Crystal, Space group, System, Functional, Remark, Result
low-cristobalite SiO2(101) (single-silanol coverage: 4.9 nm⁻²), -, "band of the Si-O stretch of OH bonded to Hf and Si (one mode per cell) at the reacting site after the step O-HfCl3* + H2Se → O-HfCl2(SeH)* + HCl (earlier: HfCl4 binds at O-H and loses Cl as HCl), supercell cross-section 1.6 nm²", rev-vdW-DF2, such values missed their lab check in r2SCAN+rVV10; the product may have lower forms, harm. freq. 792 cm⁻¹
hydroxylated (001)-oriented monoclinic HfO2 surface with 7.6 × 10¹⁴ bridging OH/cm², -, "band of the bend of OH bonded to two Hf (mixed with the antisymmetric Hf-O stretch of O bonded to three Hf; the 3rd highest in wavenumber of 4 such; 2 modes per cell) at the reacting site after the step O-H* + O-HfCl3* → (O)2HfCl2* + HCl (earlier: HfCl4 binds at O-H and loses Cl as HCl; one surface proton had also moved), supercell cross-section 1.1 nm²", rev-vdW-DF2, such values missed their lab check in r2SCAN+rVV10; the product may have lower forms, mean harmonic wavenumber weighted by IR intensity 717 cm⁻¹
Ir(111) (clean), -, "band of the antisymmetric C-H stretch of CH3 bonded to N (the highest in wavenumber of 3 such; one mode per cell) at the reacting site after the step Hf(NMe2)4 → Hf(NMe2)3* + NMe2*, supercell cross-section 1.0 nm²", rev-vdW-DF2, such values missed their lab check in r2SCAN+rVV10; the product may have lower forms, harm. freq. 3040 cm⁻¹
wurtzite GaN, P63mc, "Be on Ga's site next to a vacancy of N, charge 0, C3v symmetry, local vibrational mode: the 2nd highest of 3, 2-fold degenerate, in a phonon gap", HSE06 at r²SCAN's lattice, "its lab check passed, but had no case like this", harm. freq. 456 cm⁻¹
A-La2O3, -, "nearest-neighbor Si(La)–V(O) pair, charge +2, at a 6-fold site of O, C1 but nearly Cs symmetry, local vibrational mode: the highest of 4", HSE06 at r²SCAN's lattice, "its lab check passed, but had no case like this", harm. freq. 870 cm⁻¹
amorphous InGaZnO4 surface with 6.9 OH groups per nm², -, "band of the Ga-F stretch of F bonded to Ga and W (mixed with the Zn-O stretch of OH bonded to two Zn; one mode per cell) at the reacting site before the step O-H* + O-WF5* → (O)2WF4* + HF (earlier: WF6 binds at O-H and loses F as HF), supercell cross-section 1.2 nm²", PBEsol, "such values missed their lab check in r2SCAN+rVV10; one small patch, and a learned potential made the glass; less sure, as it couples to atoms that were held", harm. freq. 448 cm⁻¹
β-Si3N4(0001) with 6.0 OH and 6.0 NH per nm², -, "band of the Si-O stretch of OH bonded to Si (mixed with the antisymmetric Si-N stretch of NH bonded to two Si; one mode per cell) at the reacting site after the step O-H* + HfCl4 → O-HfCl3* + HCl, 1.5 nm² cell", HSE06-D3(BJ), such values missed their lab check in r2SCAN+rVV10; the product may have lower forms, harm. freq. 903 cm⁻¹
W(110) (clean), -, "gain peak (mostly the C-H stretch of CH3 bonded to N; the lower in wavenumber of 2 such) in the infrared difference spectrum (after less before, reacting groups only, field normal to the surface, 20 cm-1 line width) of the step SiMe3(NMe2) → SiMe3* + NMe2*, supercell cross-section 1.1 nm²", r²SCAN+rVV10, such values missed their lab check in r2SCAN+rVV10; the product may have lower forms, harm. freq. 2863 cm⁻¹
otherwise H-terminated Si(111), -, "band of the bend of SiH bonded to three Si (4 modes per cell) beside the reacting site before the step SiHCl3(g) → SiHCl2* + Cl* (at two neighbouring top atoms (bare Si and bare Si)), supercell cross-section 1.2 nm²", r²SCAN+rVV10, -, mean harmonic wavenumber weighted by IR intensity 629 cm⁻¹; harmonic frequency with H replaced by D 469 cm⁻¹
Mo(110) (clean), -, "band of the in-plane vibration of H bonded to three Mo (the higher in wavenumber of 2 such; one mode per cell) at the reacting site after the step AlHMe2 → AlMe2* + H*, supercell cross-section 1.1 nm²", PBEsol, such values missed their lab check in r2SCAN+rVV10; the product may have lower forms, harm. freq. 823 cm⁻¹
Cu(110) (clean), -, "band of the Mo-O stretch of O bonded to Cu and Mo (one mode per cell) at the reacting site after the step MoO2Cl2 → MoO2Cl* + Cl*, supercell cross-section 1.1 nm²", rev-vdW-DF2, such values missed their lab check in r2SCAN+rVV10; the product may have lower forms, harm. freq. 841 cm⁻¹
zinc-blende GaAs, F-43m, "Be on Ga's site next to O on As's site, charge 0, C3v symmetry, local vibrational mode: the 2nd highest of 3, 2-fold degenerate", PBEsol at r²SCAN's lattice, -, harmonic frequency calculated in the 64-atom host supercell with one k-point 391 cm⁻¹